r2SCAN+rVV10 predicts that PuS2Br2 (#12) has a calculated layer band gap of 0.74 eV, a calculated layer least direct gap within one spin of 0.81 eV and a calculated layer band gap with spin-orbit coupling of 0.78 eV. r2SCAN+rVV10 with HSE06 band edges predicts that a native aluminum interstitial (Al_i) in Cs3Al2Sb3 (#11) (defect formation energy minimized over growth conditions) has a formation energy with Fermi level at valence band top (charge +2) of 1.18 eV, a formation energy with Fermi level at valence band top (charge +1) of 1.36 eV, a formation energy with Fermi level at valence band top (charge 0) of 2.28 eV and a formation energy with Fermi level at valence band top (charge -1) of 3.92 eV. DFT (r2SCAN) predicts that an isolated Si impurity in Nb5Te4 (#87) (remark: it replaces Te; with a chemical potential of -1.03 eV for the replaced atom) has a heat of solution from its element of -1.01 eV. DFT (r2SCAN) predicts that the (10-14) surface of Li2AgGe (R-3m) (ending in 2 Li over AgGe) has a work function of 2.76 eV. hybrid DFT (HSE06) gives a nitrogen atom occupying a phosphorus lattice site (N_P) in SrPTe3 (#14) (remark: further charges may be stable) a transition level above valence band (+2/0) of 0.30 eV, a transition level below conduction band (+2/0) of 1.55 eV, a transition level above valence band (0/-2) of 1.42 eV and a transition level below conduction band (0/-2) of 0.43 eV. DFT (r2SCAN) predicts that Sn on Ge's site next to a vacancy of Ge in zinc-blende SiGe (F-43m) (an ordered alloy) (remark: Sn_Ge–v_Ge(-1) can rearrange into a lower defect; Sn_Ge–v_Ge(-2) can rearrange into a lower defect) has a transition level above valence band (-1/-2) of 0.76 eV. hybrid DFT (HSE06) gives a vacancy–nitrogen defect pair (v_P–N_P) in zinc blende gallium phosphide (#216) (remark: N_P–v_P(-3) can rearrange into a lower defect; N_P–v_P can rearrange into a lower defect; v_P(-3) can rearrange into a lower defect; v_P can rearrange into a lower defect; a lower state of v_P(-3) may be missing) a binding energy (positive if they attract) (Fermi level at the conduction band's bottom) of 0.39 eV. DFT (r2SCAN) gives a (1 0 0)-oriented Ti6CO3N2 surface (#12) (terminated by Ti over TiON) a tensile surface stress averaged over directions of 4.6 N/m. r2SCAN with HSE06 band edges gives O vacancy in NaGaO2 (Pna21) (site 4a at 0.04 0.59 0.36, in the growth that favours it most) (remark: further charges may be stable) a formation energy with Fermi level in mid gap of 0.54 eV. hybrid DFT (HSE06) gives antisite copper on the cadmium sublattice (Cu_Cd) in stannite-type Cu2CdGeTe4 a transition level above valence band (0/-1) of 0.04 eV and a transition level below conduction band (0/-1) of 0.65 eV. r2SCAN+U gives a (1 1 0)-oriented V2SiO4 surface (#62) (terminated by 2 O over SiO) an empty surface states below conduction bottom of 1.14 eV and a tensile surface stress averaged over directions of 1.2 N/m. DFT (r2SCAN) gives the (10-11) facet of AgF (silver fluoride) (#194) (terminated by a half-occupied layer of F over Ag, from the bulk band edges) an ionization potential of 6.32 eV. hybrid DFT (HSE06) predicts that a (10-10)-oriented Ge3Te2Se surface (#156) (terminated by a half-occupied layer of GeSe over GeTe, from the bulk band edges) has an ionization potential of 4.73 eV. hybrid DFT (HSE06) predicts that a nitrogen–tantalum defect pair (N_i–Ta_Hf) in monoclinic hafnium oxide (remark: Ta_Hf–N_i(-2) can rearrange into a lower defect; Ta_Hf–N_i can rearrange into a lower defect) has a net spin moment (charge -2) of 0 μB. DFT (r2SCAN) predicts that a (1 0 0)-oriented EuRhSi3 surface (#107) (terminated by EuRhSi3 over EuRhSi3) has an outer atoms move out from slab middle (Eu) of -0.03 Å and an outer atoms move out from slab middle (Rh) of -0.05 Å. DFT (r2SCAN) gives a (1 0 0)-oriented cubic Laves phase TaCo2 surface (terminated by a half-occupied layer of Ta over 2 Co) a work function of 4.21 eV.